DFT results

Task: estimate the r2SCAN+SOC result for N_S in a sheet of tantalum disulfide (TaS2) (7.14% N doping) (remark: doubtful: the average over energy may be far from the value at the Fermi level itself, and can even change the other way).
Answer: N(E) within ~0.4 eV of EF 0.252 states/eV per atom

Q: What does PET-MAD-S 1.6 (machine-learned potential) give for Rh3Pt [I4/mmm]?
A: The average volume per atom is 14 Å³/atom.

Q: What does r²SCAN give for MgAlGaO4 [Imma]?
A: The ΘD (elastic) is 720.3 K.

Q: What does r²SCAN give for Va_Cd^0 (site 2 of 3) in Cd5Zn3S7Te [Cm] (32-atom host supercell)?
A: The average outward relaxation of the first-neighbor shell around the defect is -0.178 Å and the maximum host-atom displacement is 0.501 Å.

Task: estimate the r²SCAN result for Ba2LaRuS5O [I4mm] (remark: not the ground state; doubtful: the cell and its end members may not have kept one structure).
Answer: mixing energy relative to Ba2LaRuO6 and Ba2LaRuS6 in the Fm-3m structure 8.010 meV atom⁻¹

Q: What does r²SCAN give for the (010) surface of La2ZnRhO6 [P21/c] (11.3 Å film)?
A: The electron affinity χ is 5.0 eV.

Q: What does TM give for the FrNbF6 (11-20) surface [R-3] (4.1 Å thick)?
A: The IP is 9.3 eV.

Task: estimate the GGA-PBEsol result for YSeO3F [P2_1/c].
Answer: calculated largest spacing between adjacent energy levels near the Fermi level 4.280 eV and calculated gap between the highest occupied and lowest unoccupied levels 4.280 eV

Q: What does r²SCAN give for Ag_Mg^0 in Ca4MgAg3 [P4/mmm] (32-atom host supercell)?
A: The N(E) within ~0.4 eV of EF is 0.689 states/eV per atom.

Q: What does GGA-PBEsol give for Hf_Ti^0 (site 2 of 2) in HfTi2N3 [P-1] (24 atoms per supercell, pure elements as reference)?
A: The E_form is 0.3 eV.

Q: What does optB88-vdW give for As_Pd in PdNiGe [P4/nmm] (1/8 substitution) (remark: doubtful: it includes the strain energy of another functional's geometry)?
A: The substitutional energy is 2.3 eV.

Task: estimate the r²SCAN result for HfZrTaTe6 [Cm] (remark: doubtful: it includes the strain energy of another functional's geometry).
Answer: E_form -0.8 eV atom⁻¹